First-principles data

TASK predicts that Nb2O13Se4 (space group #7) has a TASK-calculated energy separation between the lowest direct gap and the fundamental gap of 0.01 eV.